crystal, symmetry, theory, V/N [Å³/atom]
Na4CuSc2In3ZrS12, P21/m, r²SCAN+rVV10, 20
Zr3N, "P6322, No. 182", DFT-LDA, 17
Sc2Mg2Pt3, "I4/mmm, No. 139", r2SCAN meta-GGA, 17
BaSr11Fe8O24, C2/m, r2SCAN meta-GGA, 14
Au2SiS3, "P21/c, No. 14", r²SCAN+rVV10, 25
GaZr2TaO8, "I-4, No. 82", r2SCAN meta-GGA, 11
La2PtSi2, "C2/m, No. 12", r2SCAN meta-GGA, 24
Ca2V2O7 (calcium pyrovanadate), "P41212, No. 92", r2SCAN meta-GGA, 14